{"formula": "Zn4Ta2O9", "sg": "P-3c1", "xc": "r²SCAN+rVV10", "theoretical density [g/cc]": 7.83, "energy above the convex hull of competing phases [meV per atom]": 24, "E_coh [eV/atom]": 5.58}
{"formula": "Al₂AsS", "sg": "P3̄m1", "case": "neutral vacant sulfur site (Va_S)", "xc": "HSE", "net magnetic moment of the vacancy supercell relative to the pristine supercell [Bohr magnetons]": 0.00}